Simulation summary

Q: What does B2GP-PLYP-D3(BJ)//ωB97X-D3(BJ) give for gaseous MoCp(NO)⁻ (quartet, anion of: (cyclopentadienyl)(nitrosyl)molybdenum) (remark: the doublet is spin-contaminated, so the true gap may differ much; spin-contaminated)?
A: The ΔE_elec (doublet − quartet) is 0.35 eV.

Q: What does PBEsol on HSE06 geometries give for the Mg_Ga–H_i complex in β-Ga2O3 (C2/m, No. 12) (charge +1, spin 1/2, on the Ga site with 6 O at a mean 2.00 Å, about C1 symmetry, nucleus: O with 3 Ga at 1.85 to 1.93 Å, 2.77 Å from the atom with the most spin)?
A: The ¹⁷O hyperfine coupling (Axx + Ayy + Azz)/3 is -3.27 MHz, the anisotropic part b of the ¹⁷O hyperfine interaction (A∥ = a_iso + 2b) is -9.77 MHz, the oxygen-17 quadrupole coupling constant (QCC) is 5.83 MHz and the N↑ − N↓ in the atom's Voronoi cell is 0.060 electrons.

Q: What does PBEsol on rescaled r²SCAN geometries give for an isolated 1.12 nm thick (10-10) slab of hexagonal MoP (P-6m2, No. 187) (8-atomic-layer slab with inequivalent surfaces, ordered F overlayer adsorbed on the P-terminated top at a coverage of 9.7 atoms nm⁻², current in the [1-210] direction at 300 K) (remark: not checked against measurements)?
A: The conductance per unit width in the ballistic limit is 7.94 G₀/nm, the ballistic electrical conductance divided by cross-section area is 0.552 ×10¹⁵ S/m², the ballistic conductance per unit area normalised by its bulk value is 0.880, the σ/σ_bulk in the constant relaxation time approximation with τ = τ_bulk is 0.617 and the G_bal/G_bal,clean along the same crystal direction is 0.977.

Q: What does rev-vdW-DF2//r²SCAN+rVV10 give for the etch step (*Ge)SiCl3 + Cl(g) → *Ge• + SiCl4(g) (Cl• breaking the last Si-Ge back bond, from the Si side; once the site has reacted with 2 Cl2; Ge in place of three of the site's Si neighbours) on Si(100)-(2×1), with one Cl on each dimer atom (1.18 nm² cell) (remark: not checked against measurements; includes the strain of a crowded layer; without the halogen atom's spin-orbit coupling)?
A: The initial-state adsorption energy E_ads (negative values indicate binding) is -0.49 eV.

Task: estimate the r²SCAN+rVV10 with HSE06 band edges result for C_i in gamma-InSe (R3m, No. 160) (μi = μi(pure element) for every species) (remark: a lower state may be missing; not checked against measurements).
Answer: formation energy (EF = Eg/2) 4.72 eV and q minimizing the formation energy E_f(q) at EF = Eg/2 above the VBM 0.00 e

Q: What does PBE0-D3(BJ) give for the gas-phase reaction Hf(iBu)Cl3 → HfHCl3 + Me2C=CH2 (remark: not checked against measurements; the saddle lies below the separated products)?
A: The ΔH^‡(298 K), single step is 103.0 kJ mol⁻¹ and the STS − S_reactants at 298 K and 1 bar, single step is -9 J/(mol K).

Task: estimate the LAK on r²SCAN geometries result for an O atom (bonded to 3 Ga and 1 Zn at 1.92 to 2.21 Å) in amorphous 1:2:1 indium-gallium-zinc oxide (sample 1, generated by quenching, no defect introduced) (remark: such values missed their lab check; a learned potential made the glass).
Answer: ¹⁷O quadrupolar coupling constant C_Q 3.61 MHz

Task: estimate the r2SCAN meta-GGA result for an O atom (bonded to 3 In and 1 Zn; 3.56 Å from the defect) at interstitial H (charge -1; as H on metal; nearest metals In at 1.8 Å, Zn at 1.8 Å, In at 2.8 Å, Zn at 2.8 Å and Zn at 3.0 Å) in amorphous In-Ga-Zn oxide (In:Ga:Zn = 3:1:2) (remark: such values missed their lab check; a learned potential made the glass; usually not the lowest form at this charge; includes a lasting rearrangement of the glass).
Answer: ¹⁷O quadrupolar coupling constant C_Q 2.10 MHz and EFG asymmetry parameter η 0.75

Task: estimate the scalar-relativistic MP2 result for an isolated pair of neutral Sc and Kr atoms (lowest electronic state found, relative to the separate atoms) (remark: not checked against measurements).
Answer: pair interaction energy at an interatomic distance of 0.9 Å 203.6 eV, pair interaction energy at an interatomic distance of 1 Å 134.8 eV, pair interaction energy at an interatomic distance of 1.1 Å 92.16 eV, pair interaction energy at an interatomic distance of 1.2 Å 64.28 eV, pair interaction energy at an interatomic distance of 1.3 Å 44.58 eV and pair interaction energy at an interatomic distance of 1.4 Å 31.21 eV

Task: estimate the r²SCAN on HSE06 geometries result for interstitial H in cubic Y2O3 (Ia-3) (charge 0, spin 1/2, about C3 symmetry, nucleus: Y with 6 O at 2.25 to 2.33 Å, 4.43 Å from the atom with the most spin, mean of 3 alike) (remark: this charge is never the stable one).
Answer: N↑ − N↓ in the atom's Voronoi cell 0.001 electrons

Task: estimate the r²SCAN+rVV10 result for the reaction O-GaEt2* + H2O → O-GaEt(OH)* + C2H6 (co-reactant's ligand exchange; following O-H* + GaEt3 → O-GaEt2* + C2H6; the grafted Ga is bonded to two O of the surface) on OH-terminated amorphous InGaZnO4 (6.9 OH/nm²) (periodic surface cell, 1.16 nm²) (remark: one patch of a glass that a learned potential made).
Answer: q_Bader of the reacting Ga atom at the TS 1.64 e, q_Bader of the reacting C atom at the TS -0.37 e, q_Bader of the reacting O atom at the TS -1.27 e and q_Bader of the reacting H atom at the TS 0.41 e

Q: What does r2SCAN meta-GGA give for the Si_In–H_i complex in bixbyite In2O3 (Ia-3, No. 206) (charge +2, on the In site with 6 O at 2.13 to 2.23 Å, atom: In with 6 O at 2.08 to 2.57 Å, 3.8 Å from the defect)?
A: The ground-state q_Bader(In) is 1.91 e and the change in In Bader charge relative to the perfect crystal is -0.02 e.